Computed values

clean TiN(100) surface, reaction MoCl5 → MoCl4* + Cl* at a full inhibitor layer of 1,2-ethanedithiol (bound by ethanedithiol → C2H5S2* + ½ H2; 3.4 per nm²), 10 Pa gas pressure, 1.78 nm² cell by transition-state theory on rev-vdW-DF2//r2SCAN+rVV10 (remark: not checked against measurements; from a constrained structure, not a true saddle; its electronic state is in doubt; other bonds change too; the adsorbed precursor is ionized, so this holds only at about one per cell; the inhibitors move aside, over an unknown barrier; the rate leaves out the wait in a deeper state, so may be far too fast; the reference layer relaxed to a lower form; the top may be a constrained point on the way into the layer; with estimated vibrations) -> Ea(from adsorbed state, 400 °C) in the Arrhenius rate law 0.40 eV, log10 of the forward rate constant from the adsorbed state (s⁻¹) at 400 °C 8.2
a-HfO2 (6.7 OH/nm²), reaction O-H* + Hf(NMe2)4 → O-Hf(NMe2)3* + HNMe2 (Hf(NMe2)4 = tetrakis(dimethylamido)hafnium) at a full inhibitor layer of benzoic acid (bound by PhCOOH + OH* → C7H5O2* + H2O; 5.0 per nm²), less one molecule per cell,, 10 Pa gas pressure, 1.19 nm² cell by transition-state theory on optB88-vdW//r2SCAN+rVV10 (remark: not checked against measurements; a higher saddle may lie on the way; a surface atom is drawn up, over an unknown barrier; an unconfirmed saddle; one patch of a glass that a learned potential made; the inhibitors move aside, over an unknown barrier; with estimated vibrations) -> log10 of the forward rate constant from the adsorbed state (s⁻¹) at 250 °C -16.0